* W$_2$Ir$_9$Pt [P4/mmm, tetragonal], neutral vacant Ir site (site 4 of 4), 48-atom cell, from the pure elements: r²SCAN E$_{form}$ 2.28 eV
* Al2BAs3 [Imm2], neutral B interstitial, 30-atom cell, from the pure elements: MACE-MPA-0 (machine-learned potential) E$_{form}$ 1.10 eV